Calculated properties

Compound, Case, Functional, Remark, "ΔE_B(O 1s, initial state) with respect to the pristine-film O average [eV]", Defect-induced initial-state shift in the O 1s binding energy of the same atom [eV]
amorphous InGaZnO4 of low density (5.53 g/cm³), "O atom (bonded to 2 Ga and 1 Zn; 3.20 Å from the defect) at an O vacancy holding one H (charge -1; as H on metal; the missing O was bonded to 4 In; nearest metals In at 1.9 Å, In at 2.0 Å, In at 2.5 Å, In at 2.7 Å and Ga at 3.6 Å)", r2SCAN, "not checked against measurements; a learned potential made the glass; metals trap two of the electrons, and in HSE06 such forms are almost never as stable as charge +1; includes a lasting rearrangement of the glass; without the cell's charged background, about 0.2 eV higher per unit of positive charge; with the core hole its sign may differ", 0.30, -0.11